{"formula": "hexagonal YPtAs", "sg": "P6_3/mmc", "xc": "r²SCAN", "remark": "without LO-TO splitting", "top zone-centre optical mode [cm^-1]": 217}
{"formula": "orthorhombic K2LaCl5", "sg": "Pnma", "xc": "r2SCAN+rVV10", "remark": "without LO-TO splitting", "top zone-centre optical mode [cm^-1]": 249}
{"formula": "monoclinic NaCoRuCl6", "sg": "C2", "xc": "r2SCAN+U", "remark": "without LO-TO splitting", "top zone-centre optical mode [cm^-1]": 312}
{"formula": "Zr2TiSnO8", "sg": "P2", "xc": "r²SCAN", "remark": "without LO-TO splitting", "top zone-centre optical mode [cm^-1]": 774}
{"formula": "cubic Zr11Os4", "sg": "Fm-3m", "xc": "r²SCAN", "remark": "without LO-TO splitting", "top zone-centre optical mode [cm^-1]": 233}
{"formula": "cubic Ba2TaMoO6", "sg": "Fm-3m", "xc": "r2SCAN+U", "remark": "without LO-TO splitting", "top zone-centre optical mode [cm^-1]": 809}
{"formula": "hexagonal Ca6NiN5", "sg": "P6_3/mcm", "xc": "r²SCAN", "remark": "without LO-TO splitting", "top zone-centre optical mode [cm^-1]": 685}
{"formula": "orthorhombic Ca2InAlSe5", "sg": "Cmc2_1", "xc": "r2SCAN+rVV10", "remark": "without LO-TO splitting", "top zone-centre optical mode [cm^-1]": 433}